Relaxed structures from a DFT study of these cases:
- an O vacancy with added F near the interface of amorphous Al2O3 on SnO(001)
- an O vacancy near the interface of amorphous Al2O3 on SnO(001)

They can include metastable forms and reference structures, such as a clean host or a free molecule. Learned potentials proposed many of the starting structures, and made any amorphous part.

A periodic cell (Al50FO123Sn48, net moment 1 μB), relaxed in r2SCAN+rVV10:
222
Lattice="10.7281 0 0 0 10.7281 0 0 0 28.4067" pbc="T T T"
Sn 9.777 10.051 1.65
Sn 1.794 1.946 1.719
Sn 7.124 1.92 1.692
Sn 4.532 4.566 1.698
Sn 9.946 4.691 1.663
Sn 7.17 7.336 1.67
Sn 1.863 7.349 1.849
Sn 4.376 9.916 1.866
O 8.557 3.342 2.763
O 5.912 5.906 2.835
O 8.595 6.024 2.836
O 0.411 8.737 2.833
O 5.725 0.538 2.886
O 0.372 0.676 2.88
O 3.189 3.254 2.941
O 0.499 3.361 2.925
O 3.237 5.928 2.894
O 0.563 6.049 2.945
O 5.785 8.578 2.93
O 8.468 8.713 2.888
O 3.034 0.584 2.988
O 8.389 0.681 2.968
O 5.869 3.222 2.953
O 3.081 8.593 3.171
Sn 9.811 2.013 3.998
Sn 7.249 4.622 3.966
Sn 9.842 7.371 3.997
Sn 7.13 9.997 4.042
Sn 4.473 1.92 4.066
Sn 1.859 4.617 4.052
Sn 4.544 7.215 4.088
Sn 1.673 10.034 4.09
Sn 1.803 1.897 6.535
Sn 7.159 1.889 6.53
Sn 4.549 4.549 6.535
Sn 9.913 4.599 6.518
Sn 1.831 7.263 6.534
Sn 7.194 7.26 6.528
Sn 4.44 9.916 6.543
Sn 9.8 9.959 6.53
O 8.558 3.249 7.637
O 0.431 8.617 7.647
O 3.091 0.532 7.703
O 5.773 0.527 7.662
O 0.411 0.574 7.668
O 8.45 0.57 7.72
O 3.192 3.213 7.681
O 5.876 3.209 7.734
O 0.506 3.256 7.704
O 0.539 5.935 7.706
O 3.218 5.895 7.661
O 5.904 5.89 7.688
O 8.581 5.934 7.669
O 3.121 8.578 7.749
O 5.801 8.574 7.671
O 8.484 8.613 7.721
Sn 4.484 1.866 8.843
Sn 9.846 1.91 8.821
Sn 1.867 4.574 8.829
Sn 7.238 4.569 8.825
Sn 4.514 7.227 8.836
Sn 9.876 7.27 8.829
Sn 1.754 9.936 8.838
Sn 7.122 9.934 8.84
Sn 1.819 1.797 11.317
Sn 4.633 4.502 11.336
Sn 9.952 4.469 11.282
Sn 1.918 7.223 11.339
Sn 7.145 7.215 11.342
Sn 9.773 9.934 11.329
Sn 7.151 1.826 11.379
Sn 4.405 9.865 11.428
O 0.364 0.523 12.404
O 3.264 3.13 12.376
O 8.6 3.175 12.422
O 3.288 5.848 12.415
O 0.596 5.868 12.437
O 8.641 5.862 12.379
O 0.402 8.542 12.403
O 5.736 0.488 12.509
O 8.405 0.471 12.535
O 0.558 3.177 12.474
O 5.972 5.836 12.511
O 5.788 8.536 12.511
O 3.047 0.477 12.563
O 5.919 3.169 12.593
O 8.473 8.517 12.567
O 3.093 8.521 12.661
Sn 9.899 7.174 13.41
Sn 1.953 4.469 13.58
Sn 4.467 1.848 13.71
Sn 9.88 1.867 13.671
Sn 7.293 4.512 13.678
Sn 1.708 9.905 13.734
Sn 7.096 9.887 13.698
Sn 4.516 7.154 13.752
O 10.451 4.617 15.682
Al 10.395 6.562 15.963
O 1.502 6.27 16.103
O 3.072 8.802 16.344
Al 1.319 4.566 16.642
O 0.114 8.25 16.629
O 2.573 3.502 16.988
O 8.952 6.137 17.009
Al 1.889 7.739 16.992
O 8.862 0.075 17.211
O 0.547 1.638 17.222
Al 9.49 4.451 17.177
O 8.606 2.992 17.498
Al 3.843 9.81 17.518
O 5.802 4.091 17.591
Al 9.854 9.332 17.601
Al 2.178 2.003 17.749
O 3.396 0.732 17.772
Al 9.675 1.549 17.796
O 5.62 9.421 17.895
O 8.299 8.591 17.964
O 0.247 4.713 18.136
Al 7.292 10.259 18.106
Al 6.936 3.003 18.294
O 4.302 6.746 18.426
Al 8.374 6.924 18.518
O 6.639 1.275 18.577
O 1.661 7.123 18.674
O 6.724 6.669 18.87
Al 5.5 7.93 18.916
Al 5.75 5.158 18.974
O 2.979 9.358 19.019
O 10.697 9.478 19.163
O 9.548 1.269 19.51
Al 0.441 5.936 19.487
O 2.197 1.945 19.601
O 7.099 4.095 19.725
Al 3.224 6.179 19.668
O 9.438 6.226 19.706
Al 2.99 0.287 19.796
Al 1.536 8.608 19.922
O 7.595 10.223 19.885
O 1.901 5.023 20.183
Al 6.398 0.831 20.379
O 4.575 5.16 20.37
Al 9.454 10.086 20.364
O 4.547 0.609 20.598
O 5.635 8.439 20.635
Al 2.088 3.298 20.759
O 0.548 7.351 20.851
Al 9.955 2.023 20.994
O 3.01 7.366 21.009
O 8.805 8.513 21.06
O 1.904 10.019 21.072
O 6.239 2.334 21.337
O 0.586 2.963 21.549
Al 7.261 3.93 21.518
Al 7.163 9.051 21.465
Al 9.423 6.803 21.629
O 10.009 0.393 21.747
O 3.555 3.166 21.748
O 8.845 3.139 21.786
Al 4.637 1.812 21.929
O 7.827 5.752 21.882
Al 4.472 7.923 21.885
Al 1.514 6.418 22.081
O 6.828 10.723 22.062
Al 4.353 4.837 22.174
O 10.691 5.459 22.245
O 5.003 6.481 22.68
Al 2.107 9.465 22.723
Al 10.133 3.871 22.874
O 2.674 5.28 22.89
O 3.874 9.228 22.93
O 5.969 4.266 22.979
O 6.812 8.278 23.037
Al 6.742 6.383 23.108
F 9.446 7.47 23.25
O 1.585 7.822 23.246
Al 10.49 0.561 23.439
O 4.411 1.091 23.525
Al 7.399 0.614 23.571
O 1.337 10.597 23.811
O 10.494 2.266 23.902
O 7.309 2.262 24.108
O 8.96 10.69 24.097
O 9.155 4.398 24.309
Al 4.697 9.977 24.306
Al 5.868 3.343 24.635
Al 2.677 4.811 24.611
O 4 3.653 24.663
O 7.106 6.637 24.824
O 6.437 10.397 24.798
Al 1.482 7.431 24.937
Al 6.968 8.445 24.851
Al 3.746 1.833 25.065
O 1.098 4.265 25.176
O 5.156 8.423 25.274
Al 8.404 3.006 25.377
O 2.929 6.417 25.411
Al 0.491 2.517 25.544
O 0.054 6.675 25.595
O 3.599 10.59 25.576
O 2.104 1.811 25.669
Al 10.13 5.013 25.668
O 1.423 8.913 25.803
Al 1.675 10.727 25.752
O 5.307 2.015 25.869
O 6.988 4.029 25.864
Al 9.111 10.598 25.88
O 10.704 0.583 26.014
O 8.5 8.859 26.024
Al 7.072 5.714 26.318
Al 4.351 7.189 26.286
Al 6.334 0.723 26.399
O 8.031 1.16 26.432
O 9.862 3.317 26.43
Al 9.624 7.55 26.67
O 8.767 5.989 26.85
O 5.573 6.225 27.031
Al 3.898 9.966 27.288
O 3.425 8.218 27.427
Al 1.607 8.7 27.57
O 5.509 10.517 27.589
O 2.177 10.398 27.696
O 10.691 8.174 27.935

A periodic cell (Al50FO123Sn48, charge -1), relaxed in r2SCAN+rVV10:
222
Lattice="10.7281 0 0 0 10.7281 0 0 0 28.4067" pbc="T T T"
Sn 7.204 7.353 1.625
Sn 1.774 1.905 1.726
Sn 7.101 1.931 1.675
Sn 4.566 4.543 1.664
Sn 9.997 4.658 1.657
Sn 9.739 10.027 1.656
Sn 1.874 7.287 1.811
Sn 4.312 9.919 1.859
O 8.577 3.335 2.731
O 5.667 0.552 2.834
O 5.973 5.92 2.762
O 8.655 6.02 2.779
O 5.758 8.594 2.844
O 0.394 8.68 2.768
O 0.312 0.619 2.865
O 8.335 0.675 2.94
O 3.206 3.213 2.884
O 0.52 3.302 2.941
O 3.294 5.883 2.867
O 8.456 8.711 2.925
O 2.975 0.549 3.019
O 5.885 3.236 2.961
O 0.613 5.989 2.953
O 3.062 8.55 3.148
Sn 7.285 4.638 3.931
Sn 9.787 1.986 3.991
Sn 1.904 4.576 4.043
Sn 4.572 7.198 4.037
Sn 9.861 7.343 3.981
Sn 7.081 9.994 4.016
Sn 4.463 1.91 4.056
Sn 1.629 9.97 4.078
Sn 1.793 1.857 6.519
Sn 7.151 1.88 6.512
Sn 4.587 4.516 6.516
Sn 9.952 4.576 6.502
Sn 1.851 7.224 6.516
Sn 7.217 7.25 6.507
Sn 4.408 9.882 6.521
Sn 9.768 9.935 6.514
O 5.736 0.506 7.62
O 3.213 3.169 7.644
O 8.582 3.24 7.611
O 3.265 5.852 7.646
O 8.628 5.923 7.644
O 0.42 8.581 7.602
O 5.787 8.557 7.64
O 0.373 0.536 7.654
O 3.053 0.488 7.705
O 8.412 0.563 7.72
O 0.528 3.219 7.711
O 0.587 5.901 7.71
O 5.952 5.875 7.67
O 8.473 8.602 7.743
O 5.897 3.19 7.759
O 3.109 8.532 7.761
Sn 4.478 1.831 8.819
Sn 9.836 1.886 8.801
Sn 1.906 4.534 8.808
Sn 7.276 4.558 8.803
Sn 4.537 7.195 8.812
Sn 9.897 7.247 8.808
Sn 1.725 9.894 8.814
Sn 7.089 9.921 8.816
Sn 9.978 4.443 11.247
Sn 1.821 1.76 11.277
Sn 7.149 1.809 11.349
Sn 4.667 4.459 11.302
Sn 1.944 7.178 11.292
Sn 7.164 7.198 11.305
Sn 9.756 9.918 11.283
Sn 4.402 9.829 11.387
O 3.282 3.086 12.346
O 0.409 8.517 12.336
O 0.349 0.491 12.381
O 8.618 3.162 12.397
O 0.637 5.841 12.431
O 3.322 5.796 12.389
O 8.674 5.847 12.353
O 3.032 0.433 12.541
O 5.722 0.459 12.479
O 8.392 0.462 12.522
O 0.579 3.145 12.461
O 6.006 5.812 12.486
O 5.794 8.51 12.486
O 5.936 3.14 12.606
O 3.098 8.47 12.639
O 8.481 8.505 12.564
Sn 9.925 7.163 13.358
Sn 1.986 4.429 13.528
Sn 9.879 1.84 13.636
Sn 7.322 4.493 13.646
Sn 4.468 1.805 13.678
Sn 4.539 7.119 13.708
Sn 1.695 9.863 13.671
Sn 7.09 9.867 13.668
O 10.499 4.603 15.602
Al 10.429 6.567 15.889
O 1.54 6.301 16.02
O 3.13 8.834 16.357
Al 1.395 4.576 16.511
O 0.133 8.243 16.643
O 8.967 6.099 16.91
Al 1.922 7.76 16.926
O 2.624 3.517 16.965
Al 9.558 4.42 17.097
O 8.919 0.091 17.319
O 0.582 1.664 17.28
Al 3.905 9.826 17.535
O 8.672 3.007 17.594
Al 9.9 9.33 17.64
O 5.864 4.08 17.661
O 3.423 0.747 17.819
Al 2.217 2.046 17.766
Al 9.737 1.559 17.915
O 0.323 4.755 18.022
O 8.34 8.575 17.963
O 5.686 9.443 17.95
Al 7.364 10.259 18.194
Al 6.999 3.011 18.391
O 4.391 6.733 18.444
Al 8.386 6.883 18.388
O 1.749 7.139 18.609
O 6.726 1.273 18.699
O 6.782 6.667 18.908
Al 5.774 5.169 19.026
Al 5.559 7.939 18.956
O 3.07 9.361 19.035
O 0.006 9.455 19.205
Al 0.522 5.953 19.354
O 9.634 1.267 19.63
O 2.23 1.992 19.617
O 9.471 6.18 19.578
Al 3.264 6.197 19.654
Al 3.03 0.323 19.769
O 7.091 4.099 19.827
Al 1.625 8.602 19.913
O 7.7 10.169 19.976
O 1.922 5.051 20.149
O 4.588 5.197 20.413
Al 6.426 0.812 20.474
Al 9.557 10.088 20.465
O 4.563 0.646 20.613
O 0.564 7.292 20.739
O 5.702 8.437 20.679
Al 2.098 3.344 20.765
O 3.018 7.425 20.957
O 1.935 10.073 21.02
Al 9.996 2.014 21.145
O 8.918 8.464 21.247
Al 9.406 6.695 21.356
O 6.252 2.32 21.46
O 0.568 3.121 21.537
Al 7.229 9.033 21.55
Al 7.25 3.92 21.608
O 3.563 3.216 21.752
O 10.062 0.374 21.866
O 8.842 3.16 21.85
O 7.864 5.828 21.906
Al 4.464 7.969 21.878
Al 4.603 1.836 21.957
Al 1.509 6.469 22.061
O 6.784 10.693 22.099
Al 4.329 4.893 22.225
O 10.583 5.647 22.375
O 4.991 6.551 22.696
Al 2.169 9.604 22.683
Al 10.116 3.928 22.934
O 2.639 5.349 22.88
O 3.91 9.285 22.914
O 5.997 4.398 23.016
O 1.586 7.937 23.098
O 6.929 8.263 23.118
Al 6.716 6.362 23.161
O 4.374 1.112 23.544
Al 10.441 0.484 23.634
Al 7.199 0.737 23.596
O 10.533 2.3 23.846
F 10.117 9.037 23.824
O 1.443 10.714 23.801
O 8.752 0.238 24.145
O 7.149 2.371 24.169
O 9.055 4.41 24.326
Al 4.633 9.977 24.382
Al 0.593 8.034 24.507
O 3.924 3.664 24.554
Al 5.763 3.438 24.718
Al 2.647 4.938 24.653
O 7.103 6.641 24.884
Al 6.902 8.463 24.923
O 6.335 10.476 24.857
Al 3.668 1.874 25.062
O 1.003 4.386 25.115
O 5.124 8.439 25.294
Al 8.3 3.031 25.449
O 10.456 6.818 25.369
Al 0.467 2.633 25.472
O 3.17 6.229 25.616
O 3.556 10.651 25.623
O 2.034 1.877 25.722
Al 10.044 5.077 25.655
O 1.385 8.944 25.716
Al 1.643 0.039 25.772
O 10.613 0.533 25.815
O 5.188 2.111 25.935
Al 8.955 10.677 25.879
O 6.904 4.092 25.955
O 8.393 8.919 26.076
O 9.826 3.338 26.404
Al 7.055 5.765 26.419
Al 4.362 7.198 26.376
Al 6.223 0.816 26.451
O 7.931 1.262 26.499
Al 9.502 7.576 26.725
O 8.763 5.968 26.925
O 5.698 6.446 27.219
O 3.4 8.276 27.444
Al 1.593 8.63 27.441
Al 3.815 10.027 27.365
O 2.048 10.384 27.645
O 5.431 10.592 27.638
O 10.701 8.098 27.872

A periodic cell (Al50FO123Sn48, charge -1), relaxed in r2SCAN+rVV10:
222
Lattice="10.7281 0 0 0 10.7281 0 0 0 28.4067" pbc="T T T"
Sn 7.141 1.919 1.682
Sn 1.817 1.965 1.723
Sn 4.572 4.574 1.697
Sn 9.996 4.699 1.65
Sn 7.182 7.339 1.671
Sn 9.767 10.058 1.654
Sn 1.876 7.378 1.876
Sn 4.362 9.925 1.889
O 8.6 3.338 2.714
O 0.368 0.693 2.844
O 5.949 5.905 2.843
O 8.634 6.023 2.802
O 0.402 8.752 2.834
O 5.722 0.54 2.871
O 5.914 3.221 2.948
O 3.234 3.276 2.929
O 0.545 3.374 2.929
O 3.269 5.957 2.857
O 0.6 6.066 2.948
O 5.772 8.578 2.913
O 8.455 8.707 2.89
O 3.029 0.603 2.996
O 8.389 0.677 2.961
O 3.074 8.616 3.193
Sn 9.826 2.024 3.987
Sn 7.299 4.619 3.955
Sn 9.848 7.374 3.999
Sn 7.123 9.999 4.045
Sn 4.498 1.933 4.072
Sn 1.901 4.635 4.054
Sn 4.563 7.218 4.093
Sn 1.657 10.059 4.101
Sn 7.179 1.898 6.545
Sn 9.959 4.612 6.536
Sn 7.209 7.268 6.545
Sn 9.786 9.972 6.547
Sn 1.823 1.916 6.553
Sn 4.594 4.556 6.553
Sn 1.846 7.281 6.551
Sn 4.425 9.923 6.558
O 8.603 3.259 7.64
O 3.084 0.546 7.733
O 5.766 0.531 7.658
O 0.405 0.591 7.665
O 3.236 3.227 7.693
O 0.55 3.273 7.741
O 3.256 5.91 7.66
O 5.941 5.897 7.72
O 8.62 5.943 7.677
O 0.579 5.955 7.738
O 0.42 8.634 7.653
O 5.79 8.58 7.673
O 8.444 0.58 7.759
O 5.92 3.214 7.769
O 3.11 8.591 7.788
O 8.473 8.621 7.751
Sn 9.865 1.921 8.834
Sn 1.912 4.592 8.845
Sn 7.283 4.577 8.839
Sn 4.529 7.237 8.849
Sn 9.891 7.283 8.843
Sn 4.505 1.873 8.857
Sn 7.107 9.943 8.852
Sn 1.741 9.953 8.851
Sn 1.856 1.81 11.341
Sn 4.66 4.52 11.342
Sn 9.989 4.473 11.278
Sn 7.141 7.239 11.342
Sn 9.778 9.955 11.333
Sn 7.172 1.836 11.385
Sn 1.935 7.245 11.355
Sn 4.399 9.894 11.462
O 0.378 0.535 12.412
O 3.3 3.16 12.405
O 8.643 3.183 12.43
O 3.307 5.866 12.436
O 8.657 5.868 12.365
O 0.393 8.559 12.413
O 5.752 0.507 12.536
O 0.596 3.188 12.495
O 0.617 5.885 12.462
O 5.99 5.863 12.534
O 5.782 8.56 12.533
O 3.059 0.506 12.642
O 8.42 0.483 12.57
O 5.965 3.197 12.592
O 8.46 8.525 12.589
O 3.085 8.54 12.707
Sn 9.897 7.186 13.39
Sn 1.985 4.485 13.584
Sn 9.901 1.877 13.675
Sn 7.325 4.529 13.665
Sn 7.099 9.904 13.71
Sn 4.505 1.884 13.756
Sn 4.53 7.169 13.769
Sn 1.704 9.927 13.759
O 10.402 4.613 15.674
Al 10.342 6.581 15.927
O 1.431 6.282 16.104
O 3.093 8.719 16.359
Al 1.267 4.574 16.619
O 0.066 8.275 16.645
O 2.555 3.588 17.034
O 8.9 6.149 16.984
Al 1.839 7.748 16.958
O 3.43 0.81 17.072
Al 9.441 4.464 17.151
O 8.841 0.155 17.262
O 0.535 1.705 17.29
Al 3.79 9.914 17.397
Al 2.257 1.975 17.591
O 8.581 3.017 17.558
O 5.814 4.151 17.569
Al 9.809 9.392 17.577
Al 9.678 1.604 17.887
O 8.244 8.639 17.89
O 5.563 9.473 17.902
O 0.184 4.763 18.13
Al 7.239 10.309 18.066
Al 6.893 3.025 18.294
O 4.326 6.77 18.444
Al 8.356 6.984 18.453
O 6.57 1.299 18.573
O 1.661 7.207 18.674
O 6.735 6.71 18.907
Al 5.504 7.978 18.903
O 2.843 9.623 18.925
Al 5.729 5.206 18.955
O 10.63 9.572 19.154
O 2.405 1.89 19.451
Al 0.45 5.959 19.45
O 9.5 1.32 19.614
O 7.04 4.115 19.739
Al 3.239 6.198 19.663
O 9.472 6.433 19.681
Al 1.453 8.742 19.824
O 7.538 10.224 19.847
Al 2.92 0.279 20.035
O 1.908 5.056 20.142
Al 6.338 0.778 20.357
O 4.56 5.137 20.351
Al 9.401 10.261 20.352
Al 2.146 3.262 20.623
O 5.629 8.44 20.646
O 4.523 0.529 20.682
O 0.622 7.508 20.852
O 3.06 7.325 21.043
Al 9.974 2.086 21.131
O 8.832 8.663 21.075
O 1.876 9.999 21.138
O 6.198 2.26 21.286
O 0.718 2.841 21.414
Al 7.117 3.79 21.49
Al 9.655 7.123 21.483
Al 7.151 9.06 21.468
O 3.565 3.124 21.689
O 9.939 0.434 21.834
O 8.795 3.209 21.775
Al 4.505 7.883 21.92
Al 4.631 1.778 21.988
O 7.923 5.567 22.048
O 10.682 5.58 22.008
Al 1.601 6.423 22.03
O 6.818 10.696 22.068
Al 4.336 4.781 22.155
O 5.07 6.408 22.646
Al 9.398 4.628 22.672
Al 2.076 9.4 22.79
O 5.899 4.117 22.94
O 2.683 5.243 22.886
O 6.841 8.228 23.026
O 3.855 9.164 22.965
Al 6.779 6.382 23.128
F 9.47 7.45 23.179
O 1.58 7.747 23.274
Al 10.404 0.461 23.542
Al 7.415 0.48 23.609
O 4.373 1.026 23.553
O 1.28 10.525 23.859
O 7.305 2.154 24.036
O 8.919 10.433 24.14
O 10.149 2.049 24.228
O 9.17 4.455 24.359
Al 4.672 9.895 24.36
Al 5.885 3.224 24.643
Al 2.67 4.717 24.608
O 3.985 3.553 24.672
O 7.156 6.581 24.824
O 6.408 10.306 24.812
Al 6.969 8.386 24.897
Al 1.5 7.332 24.971
Al 3.722 1.748 25.112
Al 8.556 2.841 25.226
O 1.117 4.187 25.236
O 5.153 8.313 25.256
O 2.942 6.317 25.413
Al 0.481 2.478 25.6
O 0.04 6.611 25.59
O 3.602 10.522 25.631
O 2.061 1.707 25.694
O 7.073 3.907 25.778
Al 10.154 4.939 25.757
O 1.509 8.796 25.844
O 5.308 1.934 25.882
Al 9.105 10.456 25.944
Al 1.659 10.618 25.853
O 8.452 8.738 26.093
O 10.697 0.342 26.184
Al 7.114 5.577 26.286
Al 4.367 7.08 26.294
Al 6.347 0.656 26.422
O 8.04 1.059 26.389
O 9.862 3.28 26.48
Al 9.616 7.458 26.713
O 8.781 5.892 26.877
O 5.594 6.075 26.961
Al 3.924 9.868 27.357
O 3.483 8.111 27.456
Al 1.641 8.576 27.63
O 5.549 10.413 27.588
O 2.201 10.284 27.746
O 10.706 8.068 27.941

A periodic cell (Al50FO123Sn48, charge -1), relaxed in r2SCAN+rVV10:
222
Lattice="10.7281 0 0 0 10.7281 0 0 0 28.4067" pbc="T T T"
Sn 7.098 1.932 1.693
Sn 1.766 1.977 1.728
Sn 4.537 4.574 1.692
Sn 9.954 4.706 1.66
Sn 7.157 7.348 1.664
Sn 9.724 10.08 1.661
Sn 1.843 7.385 1.849
Sn 4.323 9.939 1.875
O 8.555 3.351 2.728
O 5.92 5.912 2.826
O 3.239 5.96 2.845
O 8.604 6.035 2.812
O 0.37 8.763 2.814
O 5.677 0.548 2.87
O 0.322 0.704 2.86
O 3.188 3.279 2.926
O 0.498 3.387 2.939
O 0.57 6.077 2.936
O 5.738 8.586 2.891
O 8.425 8.723 2.891
O 2.984 0.607 2.989
O 8.342 0.69 2.973
O 5.868 3.23 2.958
O 3.043 8.62 3.176
Sn 9.782 2.035 4.002
Sn 1.867 4.65 4.05
Sn 7.256 4.633 3.96
Sn 9.824 7.388 3.995
Sn 7.079 10.004 4.043
Sn 4.45 1.936 4.072
Sn 4.529 7.226 4.075
Sn 1.622 10.059 4.095
Sn 7.133 1.896 6.546
Sn 9.922 4.612 6.536
Sn 1.819 7.278 6.55
Sn 7.182 7.266 6.544
Sn 9.748 9.972 6.547
Sn 1.775 1.912 6.552
Sn 4.558 4.55 6.551
Sn 4.387 9.916 6.555
O 8.559 3.259 7.636
O 0.391 8.633 7.646
O 3.037 0.538 7.724
O 5.72 0.526 7.658
O 0.36 0.59 7.67
O 3.191 3.22 7.687
O 0.505 3.271 7.744
O 3.228 5.903 7.661
O 5.915 5.891 7.711
O 8.592 5.944 7.681
O 0.552 5.953 7.734
O 5.76 8.574 7.669
O 8.398 0.58 7.755
O 5.875 3.208 7.775
O 3.082 8.583 7.793
O 8.444 8.621 7.755
Sn 9.818 1.921 8.835
Sn 1.877 4.587 8.843
Sn 7.247 4.574 8.839
Sn 4.502 7.229 8.848
Sn 9.864 7.282 8.844
Sn 1.704 9.947 8.849
Sn 4.459 1.865 8.854
Sn 7.069 9.939 8.852
Sn 1.794 1.801 11.323
Sn 4.633 4.499 11.347
Sn 9.95 4.472 11.291
Sn 9.728 9.94 11.34
Sn 7.124 1.828 11.392
Sn 1.908 7.224 11.35
Sn 7.131 7.221 11.355
Sn 4.366 9.862 11.439
O 0.321 0.529 12.413
O 3.256 3.131 12.389
O 8.591 3.179 12.432
O 3.289 5.845 12.43
O 8.641 5.864 12.392
O 0.37 8.551 12.41
O 5.693 0.486 12.523
O 0.549 3.18 12.504
O 5.973 5.837 12.534
O 0.601 5.875 12.47
O 5.757 8.536 12.525
O 3.004 0.479 12.584
O 8.363 0.476 12.569
O 5.91 3.166 12.632
O 8.441 8.518 12.613
O 3.062 8.517 12.699
Sn 9.886 7.179 13.417
Sn 1.954 4.468 13.586
Sn 4.442 1.845 13.72
Sn 9.854 1.871 13.68
Sn 7.291 4.513 13.688
Sn 1.666 9.91 13.735
Sn 7.054 9.89 13.715
Sn 4.504 7.152 13.762
O 10.445 4.61 15.69
Al 10.385 6.559 15.955
O 1.492 6.269 16.111
O 3.063 8.8 16.367
Al 1.318 4.561 16.634
O 0.105 8.244 16.644
O 2.571 3.509 17.027
O 8.947 6.133 17.017
Al 1.875 7.736 16.995
O 8.86 0.075 17.226
O 0.545 1.638 17.244
Al 9.488 4.448 17.181
O 8.603 2.992 17.515
Al 3.838 9.806 17.532
O 5.795 4.09 17.602
Al 9.851 9.331 17.609
O 3.386 0.726 17.805
Al 9.671 1.549 17.808
Al 2.173 2.006 17.771
O 5.616 9.42 17.905
O 8.296 8.589 17.973
O 0.245 4.709 18.141
Al 7.289 10.257 18.111
Al 6.931 3.004 18.303
O 4.31 6.731 18.438
Al 8.373 6.921 18.522
O 6.635 1.275 18.585
O 1.665 7.119 18.683
O 6.724 6.669 18.883
Al 5.497 7.928 18.923
Al 5.741 5.161 18.98
O 2.99 9.347 19.04
O 10.697 9.476 19.171
O 9.545 1.264 19.523
Al 0.439 5.932 19.487
O 2.191 1.942 19.621
O 7.091 4.094 19.734
Al 3.219 6.174 19.674
O 9.437 6.225 19.712
Al 2.99 0.284 19.803
Al 1.539 8.602 19.932
O 7.591 10.221 19.89
O 1.895 5.021 20.195
Al 6.395 0.829 20.386
O 4.567 5.152 20.38
Al 9.454 10.085 20.37
O 4.545 0.605 20.608
O 5.631 8.437 20.642
Al 2.085 3.297 20.773
O 0.545 7.346 20.857
Al 9.954 2.016 21.008
O 3.007 7.362 21.016
O 8.803 8.511 21.061
O 1.9 10.014 21.081
O 6.234 2.331 21.344
Al 7.257 3.926 21.525
Al 7.161 9.048 21.469
O 0.582 2.962 21.561
Al 9.422 6.8 21.631
O 10.01 0.387 21.757
O 8.841 3.135 21.79
O 3.552 3.161 21.759
Al 4.633 1.806 21.939
O 7.825 5.748 21.886
Al 4.469 7.922 21.892
Al 1.509 6.411 22.087
O 6.826 10.72 22.066
Al 4.348 4.832 22.182
O 10.685 5.455 22.253
O 4.998 6.477 22.684
Al 2.103 9.459 22.732
Al 10.129 3.866 22.883
O 2.669 5.272 22.896
O 3.87 9.225 22.937
O 5.965 4.264 22.985
O 6.811 8.271 23.036
Al 6.737 6.376 23.11
F 9.446 7.473 23.248
O 1.584 7.815 23.25
Al 10.488 0.551 23.454
O 4.404 1.085 23.533
Al 7.393 0.605 23.578
O 1.337 10.59 23.819
O 10.489 2.259 23.905
O 7.301 2.256 24.105
O 8.954 10.679 24.1
O 9.146 4.388 24.312
Al 4.689 9.967 24.322
Al 5.861 3.335 24.641
Al 2.67 4.803 24.619
O 3.994 3.643 24.667
O 7.107 6.629 24.822
O 6.431 10.389 24.799
Al 1.475 7.423 24.944
Al 6.962 8.437 24.852
Al 3.74 1.819 25.077
O 1.09 4.255 25.176
O 5.151 8.408 25.262
Al 8.397 2.99 25.383
O 2.921 6.408 25.413
Al 0.485 2.507 25.549
O 0.043 6.664 25.586
O 3.6 10.587 25.593
O 2.098 1.804 25.676
Al 10.117 5.003 25.675
O 1.422 8.901 25.809
Al 1.674 10.714 25.776
O 5.304 2.009 25.873
O 6.983 4.019 25.865
Al 9.105 10.586 25.884
O 10.697 0.575 26.005
O 8.487 8.849 26.016
Al 7.065 5.704 26.317
Al 4.342 7.187 26.287
Al 6.33 0.717 26.405
O 8.028 1.158 26.419
O 9.855 3.305 26.431
Al 9.612 7.54 26.665
O 8.761 5.974 26.839
O 5.563 6.213 27.014
Al 3.89 9.966 27.326
O 3.423 8.216 27.423
Al 1.598 8.684 27.587
O 5.517 10.497 27.582
O 2.157 10.393 27.687
O 10.671 8.172 27.916
